* Mn3Sn (P63/mmc), spins alternating (0001) planes: RPBE (remark: doubtful: it includes the strain energy of another functional's geometry) ΔE vs. FM start -60.47 meV per Mn atom
* CsMn2P2 (I4/mmm), no spin: WC (remark: doubtful: it includes the strain energy of another functional's geometry) ΔE vs. FM start 223.8 meV per Mn atom
* pyrochlore Y2Mn2O7, spins alternating (001) planes: GGA-PBE (remark: doubtful: it includes the strain energy of another functional's geometry) ΔE vs. FM start 7.08 meV per Mn atom